formula & symmetry & system & functional & remark & result \\
\hline
clean (111) surface of palladium & - & C atom (bonded to H and 2 O) of intact adsorbed HCOOH, coverage 0.95 per nm² & PBEsol ΔSCF on r2SCAN+rVV10 geometries & not checked against measurements & E$_{B}$(C 1s) + φ(adsorbate-free surface) − E$_{B}$(C 1s of gaseous HCOOH, site bonded to H and 2 O) -2.78 eV \\
bare Cu(111) & - & C atom (bonded to 3 H and N; one of 4 alike) of intact adsorbed SiH2(NMe2)2, coverage 1.14 per nm² & RPBE ΔSCF on r2SCAN+rVV10 geometries & not checked against measurements; the hole is probably overscreened in this small cell & core-level C 1s binding-energy shift (relative to C bonded to 3 H and N in gaseous SiH2(NMe2)2, after adding the adsorbate-free surface's work function) -0.60 eV \\
α-cristobalite SiO$_{2}$(101) surface carrying 4.9 Si-H per nm² & - & C atom (in C2H5O2; bonded to 3 H and C) of reacted acetic acid (turned into C2H5O2 (with H from the slab, on Si)), coverage 0.61 per nm² & PBEsol ΔSCF on r2SCAN+rVV10 geometries & not checked against measurements; other products may be lower & BE(C 1s) − BE(C 1s, C bonded to 3 H and C in AcOH gas) -1.09 eV \\
amorphous InGaZnO$_{4}$ bearing 6.9 OH groups per square nanometer & - & C atom (in C6H18HfN3; bonded to 3 H and N; C-N 1.47 Å) of the adsorbed product of the step O-H* + Hf(NMe2)4 → O-Hf(NMe2)3* + HNMe2, coverage 0.86 per nm² & PBEsol ΔSCF on r2SCAN+rVV10 geometries & not checked against measurements; one small patch, and a learned potential made the glass; the surface is metastable, as it has a lower form; the product may have lower forms & core-level C 1s binding-energy shift relative to C bonded to 3 H and N in gaseous Hf(NMe2)4, a mean over 8 such atoms -0.22 eV \\
1 ML H(fcc)/Ru(0001) & - & C atom (in a molecule with no bond to the surface; bonded to 3 H and N; one of 4 alike) of intact adsorbed SiMe2(NMe2)2, coverage 0.99 per nm² & PBEsol ΔSCF on r2SCAN+rVV10 geometries & not checked against measurements; at best metastable, as a reacted form is lower & E$_{B}$(C 1s) + Φ(adsorbate-free surface) − E$_{B}$(C 1s, C bonded to 3 H and N in SiMe2(NMe2)2 gas) -0.76 eV \\
bare AlN(10$\bar{1}$0) surface & - & C atom (in CH3; bonded to 3 H, and to Al of the surface) of reacted SiMe3(NHSiMe3) (split into C5H16NSi2 (on Al and N) and CH3 (on Al)), coverage 0.59 per nm² & HSE06 ΔSCF on r2SCAN+rVV10 geometries & not checked against measurements; other products may be lower & core-level C 1s binding-energy shift (relative to C bonded to 3 H and Si in gaseous SiMe3(NHSiMe3)) -1.74 eV \\
(2×1)-reconstructed Si$_{0.5}$Ge$_{0.5}$(100) with each dimer atom capped by a single Cl & - & C atom (in C2H5; bonded to 2 H and C, and to Ge of the surface) of reacted GaEt3 (split into C4H10ClGa (with Cl from the slab, on Cl) and C2H5 (on Ge)), coverage 0.82 per nm² & PBEsol ΔSCF on r2SCAN+rVV10 geometries & not checked against measurements; one random arrangement of the alloy; other products may be lower & C 1s binding energy shift referenced to C bonded to 2 H, C and Ga in gaseous triethylgallium -0.14 eV \\
clean cubic TaN(100) in a distorted geometry & - & C atom (in CH3O; bonded to 3 H and O) of reacted SiMe3(OMe) (split into C3H9Si (on N) and CH3O (on Ta)), coverage 0.65 per nm² & RPBE ΔSCF on r2SCAN+rVV10 geometries & not checked against measurements; the thin slab distorts; the surface is metastable, as it has a lower form; the slab is probably too thin, so it may be 0.4 eV off; other products may be lower & core-level C 1s binding-energy shift (relative to C bonded to 3 H and O in gaseous SiMe3(OMe), after adding the adsorbate-free surface's work function) -2.18 eV \\
gaseous butanol (BuOH) & - & C atom (bonded to 3 H and C), isolated molecule & CCSD(T) with a fixed core hole on r2SCAN+rVV10 geometries & - & XPS chemical shift of C 1s vs. C bonded to 4 H in CH$_{4}$(g) -0.41 eV \\
bare GaAs(110) & - & C atom (bonded to H and 2 C, and to Ga of the surface) of intact adsorbed Pt(MeCp)Me3, coverage 0.74 per nm² & HSE06 ΔSCF on r2SCAN+rVV10 geometries & not checked against measurements; partly dissociated, with a bond stretched by over 18% & core-level C 1s binding-energy shift (relative to C bonded to H, 2 C and Pt in gaseous Pt(MeCp)Me3, 1.41, 1.43 and 2.33 Å from its heavy neighbours) -1.32 eV \\
hydroxylated α-Al$_{2}$O$_{3}$(0001) surface with 15.3 bridging OH groups per nm² & - & C atom (in a molecule with no bond to the surface; bonded to 2 H and 2 C; one of 2 alike) of intact adsorbed butanal, coverage 0.73 per nm² & r2SCAN ΔSCF on r2SCAN+rVV10 geometries & not checked against measurements & core-level C 1s binding-energy shift (relative to C bonded to 2 H and 2 C in gaseous butanal, a mean over 2 such atoms) -1.10 eV; initial-state part of the C 1s shift (relative to C bonded to 2 H and 2 C in gaseous butanal, a mean over 2 such atoms) -0.22 eV; final-state (screening) part of the C 1s shift (relative to C bonded to 2 H and 2 C in gaseous butanal, a mean over 2 such atoms) -0.88 eV \\
gaseous carbonyl fluoride (COF2) & - & C atom (bonded to O and 2 F), isolated molecule & all-electron r2SCAN ΔSCF on r2SCAN+rVV10 geometries & - & XPS chemical shift of C 1s vs. C bonded to 4 H in CH$_{4}$(g) 8.57 eV \\
hydroxylated w-ZnO(0001) with a bridging OH coverage of 5.6 nm⁻² & - & C atom (in C9H21O3Ti; bonded to 3 H and C; one of 6 alike) of the adsorbed product of the step O-H* + Ti(OiPr)4 → O-Ti(OiPr)3* + iPrOH, coverage 0.92 per nm² & HSE06 ΔSCF on r2SCAN+rVV10 geometries & not checked against measurements; the slab has an unscreened polarization field; the product may have lower forms & core-level C 1s binding-energy shift (relative to C bonded to 3 H and C in gaseous Ti(OiPr)4) -2.36 eV \\
CoSi$_{2}$(111) without adsorbates, its outer trilayer consisting of one Co plane between two Si planes & - & C atom (bonded to O and Co; one of 7 alike) of intact adsorbed Co2(CO)8, coverage 0.91 per nm² & RPBE ΔSCF on r2SCAN+rVV10 geometries & not checked against measurements; at best metastable, as a reacted form is lower & core-level C 1s binding-energy shift (relative to C bonded to O and Co in gaseous Co2(CO)8, a mean over 6 such atoms, after adding the adsorbate-free surface's work function) -1.88 eV \\
hydroxylated hexagonal La2O3(0001), with 10.0 OH per nm² & - & C atom (in C2H6In; bonded to 3 H and In; one of 2 alike) of the adsorbed product of the step O-H* + InMe3 → O-InMe2* + CH4, coverage 0.83 per nm² & PBEsol ΔSCF on r2SCAN+rVV10 geometries & not checked against measurements; one of several forms of this termination; the surface is metastable, as it has a lower form; the product may have lower forms; a little less sure, as it converged slowly & chemical shift ΔE$_{b}$ of the C 1s core level relative to C with 3 H and one In as bonded neighbours in an isolated In(CH3)3 molecule -1.42 eV \\
SiO$_{2}$/4H-SiC (polar faces) & - & C atom (bonded to 3 Si at 1.77 to 1.78 Å; 2.1 Å from the defect's centre; 5.7 Å into the 4H-SiC from the interface at the C face (000-1) of 4H-SiC) (the higher in binding energy of 2 such) at a Si vacancy (charge -3; spin moment 1 μB; 6.4 Å into the 4H-SiC from the interface at the C face (000-1) of 4H-SiC) in a stack & PBEsol ΔSCF on HSE06 geometries & atoms' shifts narrowly missed their lab check; one small model of the interface; the mean of any spin-split line & C 1s core-level shift relative to the same atom in the defect-free structure -2.83 eV \\
hydroxylated monoclinic HfO2(001), with 7.6 bridging OH per nm² & - & C atom (bonded to H and 2 C; one of 5 alike) of intact adsorbed aniline, coverage 0.95 per nm² & PBEsol ΔSCF on r2SCAN+rVV10 geometries & not checked against measurements & carbon 1s core-level binding-energy shift relative to C bonded to H and 2 C in gaseous aniline, a mean over 5 such atoms -0.11 eV \\
Ge(100)-(2×1), with one SH and one H on each dimer, and every SH on the same side of the row & - & C atom (in C6H18HfN3; bonded to 3 H and N; one of 6 alike) of the adsorbed product of the step S-H* + Hf(NMe2)4 → S-Hf(NMe2)3* + HNMe2, coverage 0.78 per nm² & HSE06 ΔSCF on r2SCAN+rVV10 geometries & not checked against measurements; the product may have lower forms & core-level C 1s binding-energy shift relative to C bonded to 3 H and N in gaseous Hf(NMe2)4, a mean over 8 such atoms -0.09 eV \\
Mo(110) slab with a p(2×1) array of O adatoms in threefold-coordinated hollows (½ monolayer) & - & C atom (in C4H9S; bonded to 2 H and 2 C; one of 2 alike) of reacted BuSH (split into C4H9S (on Mo) and H (on Mo)), coverage 0.89 per nm² & PBEsol ΔSCF on r2SCAN+rVV10 geometries & not checked against measurements; other products may be lower; the hole is probably overscreened in this small cell & core-level C 1s binding-energy shift (relative to C bonded to 2 H and 2 C in gaseous BuSH, the lower in binding energy of 2 such, after adding the adsorbate-free surface's work function) -0.86 eV \\
gaseous methylgallium (GaMe) & - & C atom (bonded to 3 H and Ga), isolated molecule & all-electron r2SCAN ΔSCF on r2SCAN+rVV10 geometries & its lab check passed, but lacked some of these elements & XPS chemical shift of C 1s vs. C bonded to 4 H in CH$_{4}$(g) -1.56 eV \\
bare GaN(10$\bar{1}$0) surface & - & C atom (bonded to F and 2 C, and to Ga of the surface; one of 2 alike) of intact adsorbed hexafluorobutadiene, coverage 1.01 per nm² & PBEsol ΔSCF on r2SCAN+rVV10 geometries & not checked against measurements & C 1s ΔBE relative to C bonded to 2 C and F in the isolated gas-phase C$_{4}$F$_{6}$ molecule -3.00 eV \\
bare Si(100), with buckled dimers (p(2×2)) & - & C atom (in C4H12NSi; bonded to 3 H and C; one of 2 alike) of reacted SiH2(NEt2)2 (split into C4H12NSi (on Si) and C4H10N (on Si)), coverage 0.42 per nm² & HSE06 ΔSCF on r2SCAN+rVV10 geometries & not checked against measurements; other products may be lower & core-level C 1s binding-energy shift relative to C bonded to 3 H and C in gaseous SiH2(NEt2)2 -0.01 eV \\
bare TiN(100) surface & - & C atom (bonded to O and S, and to N of the surface) of intact adsorbed COS, coverage 0.86 per nm² & PBEsol ΔSCF on r2SCAN+rVV10 geometries & not checked against measurements & C 1s CLS with the bare substrate's work function added, vs. gaseous COS (C site bonded to O and S) -5.40 eV \\
4H-silicon carbide & P6$_{3}$mc & Ga–O defect pair (Ga$_{Si}$–O$_{C}$), 4H polytype, charge +1, on the Si site with 4 C at 1.89 to 1.90 Å and the C site with 4 Si at 1.88 to 1.90 Å, atom: C with 3 Si at 1.85 to 1.88 Å and 1 Ga at 1.94 Å, 1.9 Å from the defect & r2SCAN ΔSCF & such values missed their lab check & ΔE$_{B}$(C 1s) relative to the same site in the perfect lattice 0.05 eV; C 1s binding energy minus its site-averaged value in the defect-free lattice 0.08 eV; initial-state C 1s binding-energy shift with respect to the corresponding site in the pristine crystal 0.12 eV; ΔE$_{B}$(C 1s) due to final-state effects (vs. the same site in the pristine host) -0.07 eV \\